Simulation summary

1. InBi (P4/nmm): HSE06 D(E) averaged from about 0.2 eV below to about 0.2 eV above E_F 0.113 states/eV per atom
2. V₄CP₂N (P-3m1, #164): LDA+SOC D(E) averaged from about 0.2 eV below to about 0.2 eV above E_F 0.594 states/eV per atom